Computed values

| Formula | Space group | System | Theory | Remark | Result | measured |
|---|---|---|---|---|---|---|
| Cd3ZnS4 | Cm | - | GGA-PBEsol | - | electron band mass 0.13 m₀ | - |
| NbYO4 | P21 | - | GGA-PBEsol | - | minimum interatomic distance 1.923 Å | - |
| NiO8ICl | R3 | O-site N (N_{O}) (site 2 of 4), 1 in every 24 substituted | r²SCAN | - | total magnetization of the cell 7 μB; maximum spin magnetic moment on a single atom 1.664 μB | - |
| TiAl2 | Cmmm | - | AM05 | - | electronic DOS in a window of about ±0.2 eV centered on the Fermi energy 0.430 states/eV per atom | - |
| Al9Fe2Ba | P6/mmm | - | r²SCAN | doubtful: it includes the strain energy of another functional's geometry | formation energy from the elements -0.27 eV atom⁻¹ | - |
| Co2Mo | I41/amd | ε_biaxial = -1.2%, strain plane (001) | GGA-PBEsol | - | electronic DOS in a window of about ±0.4 eV centered on the Fermi energy 1.579 states/eV per atom; electron spin polarization in an energy window around E_F -13.48 %; maximum spin magnetic moment on a single atom 0.479 μB | - |
| PbSO3 (001) | Pnma | slab thickness = 13.5 Å | LDA | - | ionization energy 6.27 eV | - |
| Ga2SeS | - | neutral vacant S site (Va_{S}) in a sheet, 36-atom simulation cell | HSE06 | doubtful: the k-mesh, or the interpolation on it, may be too coarse | calculated maximum gap around the Fermi energy 1.301 eV; calculated occupied-unoccupied gap 1.301 eV | - |
| Sc3BIn | R-3m | - | r²SCAN | - | unit-cell edge length a 6.622 Å; unit cell dimension c 8.102 Å | - |
| In2SeS | P-3m1 | neutral antisite S on the Se sublattice (S_{Se}), 32-atom supercell at -1.5% equibiaxial strain parallel to (0001), pure elements as reservoirs | LDA | doubtful: it includes the strain energy of another functional's geometry | formation enthalpy -0.29 eV | - |
| Nb2W | P-3m1 | W-site vanadium, +1% biaxial strain in the (0001) plane (cubic {111}), 1 in 9 substituted | PET-OMat-S (machine-learned potential) | - | ΔE_sub 0.32 eV | - |
| AlLaGe | I41md | neutral antisite Al on the Ge sublattice (Al_{Ge}), 30-atom simulation cell | GGA-PBE | - | electronic DOS in a window of about ±0.4 eV centered on the Fermi energy 0.316 states/eV per atom | - |
| MoFeSi2 (100) | P21 | slab thickness = 13.9 Å | r²SCAN+rVV10 | - | calculated band gap 0.00 eV | - |
| L10 PtPd (110) | - | slab thickness = 17.5 Å | rev-vdW-DF2 | - | electronic DOS in a window of about ±0.2 eV centered on the Fermi energy 1.889 states/eV per atom | - |
| AlGa3O6 | R3 | - | vdW-DF2 | doubtful: it includes the strain energy of another functional's geometry | formation energy from the elements -2.29 eV atom⁻¹ | - |
| RuLuS2 (11-20) | R-3m | slab thickness = 5.8 Å | PET-OMat-S (machine-learned potential) | - | surface energy γ 0.72 J/m² | - |
| Ge2Ga2Te5 | P-3m1 | - | rVV10 | - | formation energy from the elements -0.12 eV atom⁻¹ | - |
| Hf5SiN8 | F-43m | neutral antisite Si on the N sublattice (Si_{N}) (next to 4 Hf), 28-atom cell, chemical potentials of the pure elements | PET-OMat-S (machine-learned potential) | - | formation enthalpy 5.15 eV | - |
| GaIn3P4 (010) | Cm | slab thickness = 8.2 Å | r²SCAN+rVV10 | - | electron affinity (EA) 3.91 eV | - |
| Al2GaIn2Sb5 (100) | Imm2 | slab thickness = 4.5 Å | GGA-PBE | - | mean nearest-neighbor separation 2.689 Å; slab thickness between the outermost nuclei 2.964 Å; minimum interatomic distance 2.643 Å | - |
| rock-salt PbSe | Fm-3m | - | r²SCAN | - | unit-cell edge length a 6.170 Å; D_calc 8.092 g/cm³; mean nearest-neighbor separation 3.085 Å; minimum interatomic distance 3.085 Å | a = 6.124 Å (halite, 298 K), density = 8.1 g/cm³ (clausthalite, 288 K) |
| Cu2ZrHfSi4 | P4mm | Si-site Ga (Ga_{Si}) (site 1 of 3), 1 in every 16 substituted | GGA-PBE | doubtful | electronic DOS in a window of about ±0.4 eV centered on the Fermi energy 0.388 states/eV per atom | - |
| Fe2SeTe | Pmmn | - | vdW-DF-cx | - | calculated band gap 0.00 eV | - |
| Al2CoMn (110) | P4/mmm | slab thickness = 4.0 Å | GGA-PBEsol | - | work function Φ 4.71 eV | - |